Computed values

- α-cristobalite SiO2(101) with 4.9 single silanols per nm², band of the umbrella of SiH3 bonded to O (one mode per cell) at the reacting site after the step O-H* + SiH3(NiPr2) → O-SiH3* + HNiPr2, 1.6 nm² cell: rev-vdW-DF2 (remark: not checked against measurements; another conformer than in r2SCAN+rVV10; the product may have lower forms) I_IR per cell (E ⊥ surface) 210 km/mol
- Ir(111) with 0.25 ML of O in fcc hollows, (2×2), band of the C-C stretch of CH bonded to two C and Ru (mixed with the bend of CH bonded to two C and Ru; the 4th highest in wavenumber of 4 such; one mode per cell) at the reacting site after the step Ru(EtCp)2 → C14H17Ru* + H* (Ru(EtCp)2 dissociates at a C-H bond of an ethyl's CH3), 1.0 nm² supercell: rev-vdW-DF2 (remark: not checked against measurements; the product may have lower forms) I_IR per cell (E ⊥ surface) 0.6 km/mol
- β-phase Si3N4 (0001) surface with areal densities of 6.0 NH2/nm² and 6.0 NH/nm², band of the bend of NH bonded to Ru and Si (the lower in wavenumber of 2 such; one mode per cell) at the reacting site after the step N-H* + RuCp2 → N-Ru(C5H5)* + CpH, 1.5 nm² supercell: DFT (PBEsol) (remark: not checked against measurements; the product may have lower forms; less sure, as it couples to atoms that were held; rough, from few k-points) absolute IR intensity A per cell (E ∥ surface, both directions summed) 60 km/mol
- adsorbate-free Ru(0001), band of the symmetric W-F stretch of F bonded to Ru and W (one mode per cell) at the reacting site after the step WF5* → WF4* + F* (earlier: WF6 dissociates at its bond to F), 1.0 nm² supercell: DFT (PBEsol) (remark: not checked against measurements; the product may have lower forms) I_IR per cell (E ⊥ surface) 1.6 km/mol
- Si(110) slab with H atoms on the remaining surface sites, band of the Si-H stretch of SiH bonded to Ge and two Si (one mode per cell) beside the reacting site before the step BH3(g) → BH2* + H* (at two bonded surface atoms (bare Ge and bare Ge)), 1.3 nm² supercell: DFT (PBEsol) (remark: not checked against measurements) I_IR per cell (E ⊥ surface) 8.6 km/mol
- hydroxylated α-Al2O3(0001), with 15.3 bridging OH per nm², band of the rock of CH3 bonded to Si (mixed with the bend of OH bonded to two Al; the highest in wavenumber of 3 such; 3 modes per cell) at the reacting site before the step O-SiMe3* + ZnEt2 → O-ZnEt* + SiMe3Et (earlier: SiMe3(NMe2) binds at O-H and loses NMe2 as HNMe2), 1.4 nm² cell: rev-vdW-DF2 (remark: not checked against measurements) I_IR per cell (E ⊥ surface) 15 km/mol
- adsorbate-free Rh(111), band of the up-and-down vibration of H bonded to three Rh (one mode per cell) at the reacting site before the step OMe* + H* → MeOH (earlier: MeOH dissociates at a bond to H), 1.0 nm² supercell: rev-vdW-DF2 (remark: not checked against measurements) I_IR per cell (E ⊥ surface) 0.2 km/mol
- hydroxylated m-HfO2(-111) with 2.3 terminal and 2.3 bridging OH groups per nm², band of the antisymmetric Hf-O stretch of O bonded to three Hf and Mo (mixed with the Mo-O stretch of O bonded to three Hf and Mo; the highest in wavenumber of 3 such; one mode per cell) at the reacting site after the step O-MoF5* + H2O → O-MoF4(OH)* + HF (earlier: MoF6 binds at O-H and loses F as HF), 1.3 nm² supercell: rev-vdW-DF2 (remark: not checked against measurements; other bonds also changed, which the equation doesn't show; the product may have lower forms; less sure, as it couples to atoms that were held) I_IR per cell (E ⊥ surface) 30 km/mol
- adsorbate-free Mo(110), band of the skeletal bend at CH bonded to two C and three Mo (mixed with the symmetric Mo-C stretch of CH bonded to two C and three Mo; the 4th highest in wavenumber of 5 such; one mode per cell) at the reacting site after the step Pt(MeCp)Me3 → Pt(MeCp)Me2* + Me*, 1.1 nm² supercell: DFT (PBEsol) (remark: not checked against measurements; other bonds also changed, which the equation doesn't show; the product may have lower forms) I_IR per cell (E ⊥ surface) 0.0 km/mol